Computed values

[PBEsol+DMFT] Al4NiLa2Ge2 (I4/mmm): largest long-lived d-shell local moment in the paramagnetic state = 0.008 μ_B, largest instantaneous d-shell magnetic moment = 0.965 μ_B, quasiparticle mass enhancement factor m*/mb = 1.017